compound; system; method; remark; ⟨q_Bader⟩ of cations in cation layer 1 (surface layer = 1, average of both faces) [e]; ⟨q_Bader⟩ of cations in cation layer 2 (surface layer = 1, average of both faces) [e]
unsupported 4-cation-layer HfO2 (112) slab cleaved from the tetragonal P42/nmc phase; indexing cell: 3.6 × 3.6 × 5.2 Å, adsorbates: none; r²SCAN+rVV10; "not checked against measurements; the film left that phase as it relaxed, and what it became depends on the search"; 2.59; 2.62